Formula & Space group & Functional & Result \\
\hline
cristobalite-type BPO4 & I-4 & DFT (PBEsol) & Hill shear modulus 59.34 GPa; modulus of elasticity (Hill average) 131.6 GPa; C11 144.5 GPa; C12 -38.82 GPa; C13 42.88 GPa \\
FePtNiGa & F-43m & DFT (PBE) & total magnetic moment per atom 0.8 μB per atom \\